1. Hf2FePdSb2 (I-42d, No. 122): hybrid DFT (HSE06) shear modulus (Hill average) 75.13 GPa, Young's modulus (Hill average) 192.9 GPa, elastic constant C11 245.3 GPa, elastic constant C12 102.1 GPa, elastic constant C13 96.19 GPa, elastic constant C33 258.5 GPa
2. Au5CuNi3 (Fmm2, No. 42): EAM (force field) shear modulus (Hill average) 34.15 GPa, Young's modulus (Hill average) 94.88 GPa, highest zone-centre vibration of the computed cell 178.1 cm⁻¹, energy of mixing from Au5Cu4 and Au5Ni4 in the I4/mmm structure 0.605 meV/atom, Poisson's ratio (Hill average) 0.389, longitudinal speed of sound in a polycrystal 3.486 km/s
3. Pd5S (P-1, No. 2): PET-OMat-S (machine-learned potential) shear modulus (Hill average) 40.86 GPa, Young's modulus (Hill average) 112.1 GPa, Poisson's ratio (Hill average) 0.371, longitudinal speed of sound in a polycrystal 4.402 km/s, transverse speed of sound in a polycrystal 1.991 km/s, elastic Debye temperature 270.1 K
4. Sc4IrBi2 (I4/mcm, No. 140): MACE-MPA-0 (machine-learned potential) shear modulus (Hill average) 23.45 GPa, Young's modulus (Hill average) 60.06 GPa, elastic constant C11 80.18 GPa, elastic constant C12 46.32 GPa, elastic constant C13 15.48 GPa, elastic constant C33 96.51 GPa